First-principles data

reaction CH₂C(O)CHCO* + O* → CHC(O)CHCO* + OH* on the Ru(10-11) surface by harmonic transition-state theory on RPBE//rev-vdW-DF2 -> log10 of the forward rate constant in s⁻¹ (200 °C, per site at unit coverages) -4.4, log10 of the forward rate constant in s⁻¹ (300 °C, per site at unit coverages) -1.4, log10 of the forward rate constant in s⁻¹ (400 °C, per site at unit coverages) 0.8, log10 of the backward rate constant in s⁻¹ (300 °C, per site at unit coverages) 4.4